Simulation summary

strontium replacing hafnium paired with a vacancy of oxygen at the 180-degree domain wall on (010) in polar orthorhombic (Pca21) HfO₂, with the tetragonal pattern kept and the polar layers in register, charge 0, defect at (0, 0, 0) and (0.25, -0.25, -0.25) of the non-polar parent's cell, 3-fold O site, one defect per 53 Å² of wall | r²SCAN+rVV10 (remark: not checked against measurements; the defect's form is only metastable; the defect changes its form as the wall passes) | energy difference between the two domains (absolute value) 0.428 eV
2H-phase MoSe₂ (P63/mmc) with 2% V-for-Mo substitution (dopant concentration 3.2×10²⁰ cm⁻³), bulk layered crystal, periodic array of neutral dopants, at the undoped r2SCAN+rVV10 lattice, no spin-orbit coupling | LAK on r²SCAN+rVV10 geometries (remark: not checked against measurements) | εv − εF for the undoped host with a jellium background at matched hole concentration 0.182 eV
interstitial N at the Σ5 (210)[001] STGB in L1_2-ordered Al₃Sc, one solute atom per 1.12 nm² | r2SCAN (remark: not checked against measurements) | segregation energy at the most stable site, relative to an interstitial site in bulk Al₃Sc (negative = favourable) -0.75 eV
bare W(110) surface, reaction [C5H14NSi]* + SiH(NMe2)3 → NMe2* + [C5H14NSi]SiH(NMe2)2* (SiH(NMe2)3 = tris(dimethylamino)silane) at a full inhibitor layer of (dimethylamino)trimethylsilane (bound by SiMe3(NMe2) → SiC5H14N* + ½ H2; 2.0 per nm²), 1.48 nm² cell, gas at 10 Pa | transition-state theory on rev-vdW-DF2//r²SCAN+rVV10 (remark: not checked against measurements; from a constrained structure, not a true saddle; the final products' energy is unknown; with estimated vibrations) | base-10 logarithm of the per-site net rate in s⁻¹ at 150 °C, assuming no competing reactions -46.7 | base-10 logarithm of the per-site net rate in s⁻¹ at 250 °C, assuming no competing reactions -38.6 | base-10 logarithm of the per-site net rate in s⁻¹ at 350 °C, assuming no competing reactions -33.0
SiH₃SiH₂* decomposition to SiH₃* + SiH₂* on an Ni-terminated δ-Ni₂Si(100) slab with axes labelled so that b < a < c | r²SCAN+rVV10//rev-vdW-DF2 (remark: not checked against measurements; a bond is so stretched that an adsorbate may be little more than its pieces) | ΔrE for separately adsorbed species -0.50 eV
zinc-blende AlP (space group F-43m), Y on Al's site, neutral, 1e20 defects/cm³ | r²SCAN + T-matrix and Boltzmann transport (remark: this method missed its lab check) | lattice contribution to thermal conductivity at room temperature including boundary scattering with Lb = 20 nm 11.1 W/m-K | lattice contribution to thermal conductivity at room temperature including boundary scattering with Lb = 100 nm 21.2 W/m-K | lattice contribution to thermal conductivity at room temperature including boundary scattering with Lb = 1000 nm 31.5 W/m-K
antipolar orthorhombic (Pbca) Hf₀.₅Zr₀.₅O₂ doped with 6.25 cat.% Ce, stress-free, one quasi-random Hf15Zr15Ce2O64 cell | r2SCAN | short lattice constant of the pseudocubic cell 5.056 Å | intermediate-length cell edge in the pseudocubic setting 5.107 Å | longest pseudocubic axis 5.267 Å
amorphous In-Ga oxide (In:Ga = 1:5), O atom (neighbours Ga at 1.85 Å (which has 4 O), Ga at 1.95 Å (5 O), In at 2.11 Å (5 O); 2.94 Å from the defect) at an O vacancy (charge +1; the missing O was bonded to 1 In and 2 Ga; nearest metals Ga at 1.8 Å, Ga at 2.0 Å, In at 2.1 Å, Ga at 3.6 Å and Ga at 3.6 Å) | r2SCAN (remark: not checked against measurements; a learned potential made the glass; this form is never the stable one in HSE06) | ¹⁷O Fermi contact term -63.2 MHz | smallest-magnitude principal value of the ¹⁷O hyperfine tensor -54.0 MHz | intermediate-magnitude principal component of the oxygen-17 hyperfine interaction -55.0 MHz | ¹⁷O hyperfine tensor eigenvalue of greatest magnitude -80.6 MHz
initially bare Pt(110), after adsorbing 18.4 Cl per nm², reaction HCl(g) → Cl(surface) + 1/2 H2(g), 0.87 nm² cell | rev-vdW-DF2//r²SCAN+rVV10 (remark: r2SCAN+rVV10 missed its lab check; a rebuilt layer, which a real surface needn't reach; its electronic state is in doubt; r2SCAN+rVV10's magnetism here may be an artefact) | average ΔE of reaction over the coverage range from zero to the present coverage -0.23 eV
bare C54-TiSi₂(001) slab, reaction C3H9Si* + H2O → C3H10OSi + H* at a full inhibitor layer of (dimethylamino)trimethylsilane (bound by SiMe3(NMe2) → SiC3H9* + C2H6N*; 1.3 per nm²), 1.57 nm² cell | RPBE//r²SCAN+rVV10 (remark: r2SCAN+rVV10 missed its lab check on layers' densities and losses; a higher saddle may lie on the way; the slab has a lower form) | activation energy Ea referenced to the adsorbed state 0.60 eV | apparent activation energy relative to the separated reactants 0.52 eV
NiSi (space group Pnma, no. 62), freestanding 1.67 nm thick membrane with (001) surface orientation, made, 24 atomic layers, both faces Si-terminated and cut 0.59 Å above the next Ni layer | r2SCAN | relaxed interlayer spacing d_1,2 (layers numbered from the top) 0.464 Å | relaxed interlayer spacing d_2,3 (layers numbered from the top) 0.630 Å | relaxed interlayer spacing d_3,4 (layers numbered from the top) 0.497 Å
monoclinic HfO2 (space group P21/c), Au on Hf's site, charge +2, spin 1/2, about C1 symmetry, nucleus: Au with 6 O at 1.96 to 2.07 Å, part of the defect, 2.86 Å from the atom with the most spin | PBEsol on HSE06 geometries (remark: transition-metal guests' couplings missed their lab check) | isotropic HFCC of gold-197 -2.34 MHz | ¹⁹⁷Au anisotropic hyperfine coupling b (A∥ = a + 2b) 0.07 MHz
10-cation-layer free-standing (100) slab of α-PbO₂-structured TiO₂ (Pbcn), indexed on a 4.5 × 5.5 × 4.9 Å cell, bare | one-shot HSE06 on r²SCAN+rVV10 orbitals and geometries (remark: not checked against measurements; the k-mesh can miss a band edge) | ionization energy averaged over both surfaces 8.86 eV
amorphous SiO2 with 4.1 OH per nm², RuO4 adsorbed on a full inhibitor layer of octylphosphonic acid (bound by OctPO3H2 + OH* → PC8H18O3* + H2O; 4.1 per nm²), less one molecule per cell,, 1.45 nm² cell, gas at 10 Pa | transition-state theory on HSE06-D3(BJ)//r²SCAN+rVV10 (remark: not checked against measurements; one patch of a glass that a learned potential made; the reference layer relaxed to a lower form; the slab has a lower form; with estimated vibrations) | log10 θeq of the intact molecule at 250 °C, neglecting reactions -6.7
cubic diamond (C), N-H pair (N_C–Hᵢ), charge 0, C3v symmetry, local vibrational mode: the highest of 2, mainly a stretch of C-H | r2SCAN | change in harmonic wavenumber upon deuteration at the defect's H site -908.9 1/cm | harmonic isotopic frequency ratio ω_H/ωD (D substituted for the H atom of the defect) 1.371 | Δν_harm (¹²C→¹³C, one C at 1.04 Å from defect H) -7.1 1/cm
CH₃CH(CH₃)CH₃(ads) on Al-terminated CuAl₂(001), θ phase | rev-vdW-DF2 (remark: this method missed its lab check) | adsorption energy (negative values indicate binding) -0.35 eV | formation energy (reference species: CH₄(g), H₂(g)) 1.54 eV